the gas-phase dissociation SiH3(CH2tBu) → SiH2(CH2tBu) + H | PBE0-D3(BJ)//ωB97X-D3(BJ) (remark: not checked against measurements) | bond dissociation energy (BDE) at 0 K 3.70 eV
the gas-phase dissociation MoF2Cl3 → MoFCl3 + F | CCSD(T)//ωB97X-D3(BJ) (remark: not checked against measurements; some of this molecule's thresholds have a large triples correction) | bond dissociation energy (BDE) at 0 K 3.53 eV
gas-phase dissociation Ta(iPr)F4 → Ta(iPr)F3 + F | ωB97M-V//ωB97X-D3(BJ) (remark: not checked against measurements) | bond dissociation energy (BDE) at 0 K 6.04 eV
the gas-phase dissociation GeHMe2Cl → GeHMeCl + CH3 | B2GP-PLYP-D3(BJ)//ωB97X-D3(BJ) (remark: not checked against measurements) | bond dissociation energy (BDE) at 0 K 3.38 eV
vapor-phase elimination of atomic Cl from AuCl(CO) to give Au(CO) | PBE0-D3(BJ)//ωB97X-D3(BJ) (remark: not checked against measurements) | bond dissociation energy (BDE) at 0 K 4.61 eV
homolytic cleavage of the Fe–Cl bond in gaseous FeCl | r2SCAN-D4//ωB97X-D3(BJ) (remark: not checked against measurements; a ground state's spin is unsure) | bond dissociation energy (BDE) at 0 K 3.89 eV
gas-phase dissociation IMe → C5H7N2 (SMILES [CH2]n1[c-][n+](C)cc1) + H, parent molecule: 1,3-dimethylimidazol-2-ylidene | PBE0-D3(BJ)//ωB97X-D3(BJ) (remark: not checked against measurements) | bond dissociation energy (BDE) at 0 K 3.89 eV
the gas-phase dissociation RhCp(CO)(CNMe) → RhCp(CNMe) + CO, CNMe: methyl isocyanide | r2SCAN-D4//ωB97X-D3(BJ) (remark: not checked against measurements; a ground state's spin is unsure) | bond dissociation energy (BDE) at 0 K 2.65 eV
vapor-phase elimination of atomic Br from LaCl$_{2}$Br to give LaCl$_{2}$ | ωB97M-V//ωB97X-D3(BJ) (remark: not checked against measurements) | bond dissociation energy (BDE) at 0 K 4.68 eV
the gas-phase dissociation RuCl2(CO) → RuCl2 + CO | PBE0-D3(BJ)//ωB97X-D3(BJ) (remark: not checked against measurements) | bond dissociation energy (BDE) at 0 K 1.45 eV
vapor-phase elimination of atomic H from WHCl$_{3}$ to give WCl$_{3}$ | r2SCAN-D4//ωB97X-D3(BJ) (remark: not checked against measurements) | bond dissociation energy (BDE) at 0 K 2.87 eV
vapor-phase elimination of atomic H from RuH(PF$_{3}$)$_{4}$ to give Ru(PF$_{3}$)$_{4}$ | ωB97M-V//ωB97X-D3(BJ) (remark: not checked against measurements) | bond dissociation energy (BDE) at 0 K 2.79 eV
vapor-phase elimination of atomic H from GeH$_{2}$F$_{2}$ to give GeHF$_{2}$ | CCSD(T)//ωB97X-D3(BJ) (remark: not checked against measurements) | bond dissociation energy (BDE) at 0 K 3.62 eV
vapor-phase elimination of atomic H from CH$_{3}$CCl$_{3}$ to give CCl$_{3}$CH$_{2}$, parent molecule: 1,1,1-trichloroethane | r2SCAN-D4//ωB97X-D3(BJ) (remark: not checked against measurements) | bond dissociation energy (BDE) at 0 K 4.14 eV
the gas-phase dissociation V(O)Me3 → VMe3 + O | r2SCAN-D4//ωB97X-D3(BJ) (remark: not checked against measurements) | bond dissociation energy (BDE) at 0 K 7.13 eV
dissociation of gaseous RhH(OAc)$_{2}$ into RhH(OAc) and OAc | ωB97M-V//ωB97X-D3(BJ) (remark: not checked against measurements) | bond dissociation energy (BDE) at 0 K 4.12 eV
gas-phase dissociation IrCp(CO)(NCMe) → Ir(CO)(NCMe) + Cp, NCMe: acetonitrile | ωB97M-V//ωB97X-D3(BJ) (remark: not checked against measurements) | bond dissociation energy (BDE) at 0 K 3.05 eV
gas-phase dissociation Co(MeCp)(CO) → Co(CO) + MeCp | r2SCAN-D4//ωB97X-D3(BJ) (remark: not checked against measurements) | bond dissociation energy (BDE) at 0 K 3.79 eV
gas-phase dissociation SnCl2(OMe2) → SnCl2 + Me2O | ωB97M-V//ωB97X-D3(BJ) (remark: not checked against measurements) | bond dissociation energy (BDE) at 0 K 0.76 eV
gas-phase dissociation InMe3(CO) → InMe2(CO) + CH3 | ωB97M-V//ωB97X-D3(BJ) (remark: not checked against measurements) | bond dissociation energy (BDE) at 0 K 2.79 eV
dissociation of gaseous MoO$_{2}$(OH) into MoO$_{2}$ and OH | r2SCAN-D4//ωB97X-D3(BJ) (remark: not checked against measurements) | bond dissociation energy (BDE) at 0 K 4.86 eV
homolytic cleavage of the Y–F bond in gaseous YF | ωB97M-V//ωB97X-D3(BJ) (remark: not checked against measurements; an atom's spin-orbit lowering may be too small) | bond dissociation energy (BDE) at 0 K 6.86 eV
the gas-phase dissociation IrH(PF3)4 → IrH(PF3)3 + PF3 | r2SCAN-D4//ωB97X-D3(BJ) (remark: not checked against measurements) | bond dissociation energy (BDE) at 0 K 1.95 eV
the gas-phase dissociation MoO2Cl(OH) → MoOCl(OH) + O | ωB97M-V//ωB97X-D3(BJ) (remark: not checked against measurements; unsure, as CCSD(T) disagrees) | bond dissociation energy (BDE) at 0 K 5.98 eV
AlCl3(C2H4)(g) dissociating to AlCl3(g) and C2H4(g) | ωB97M-V//ωB97X-D3(BJ) (remark: not checked against measurements) | bond dissociation energy (BDE) at 0 K 0.57 eV
gas-phase dissociation Si(vinyl)F2 → SiF2 + C2H3 | r2SCAN-D4//ωB97X-D3(BJ) (remark: not checked against measurements) | bond dissociation energy (BDE) at 0 K 2.24 eV
the gas-phase dissociation TaH2Cl3 → TaHCl3 + H | B2GP-PLYP-D3(BJ)//ωB97X-D3(BJ) (remark: not checked against measurements) | bond dissociation energy (BDE) at 0 K 2.53 eV
the gas-phase dissociation Hf(NEtMe)2 → Hf(NEtMe) + NEtMe | PBE0-D3(BJ)//ωB97X-D3(BJ) (remark: not checked against measurements) | bond dissociation energy (BDE) at 0 K 3.68 eV
the gas-phase dissociation SiCl(OH)2 → Si(OH)2 + Cl | PBE0-D3(BJ)//ωB97X-D3(BJ) (remark: not checked against measurements) | bond dissociation energy (BDE) at 0 K 2.89 eV
the gas-phase dissociation PH(tBu) → PH + tBu | PBE0-D3(BJ)//ωB97X-D3(BJ) (remark: not checked against measurements) | bond dissociation energy (BDE) at 0 K 2.48 eV
gas-phase dissociation HfCp2(OH)2 → HfCp2(OH) + OH | ωB97M-V//ωB97X-D3(BJ) (remark: not checked against measurements) | bond dissociation energy (BDE) at 0 K 4.85 eV
gas-phase dissociation RuCpCl(CO) → RuCp(CO) + Cl | B2GP-PLYP-D3(BJ)//ωB97X-D3(BJ) (remark: not checked against measurements) | bond dissociation energy (BDE) at 0 K 4.16 eV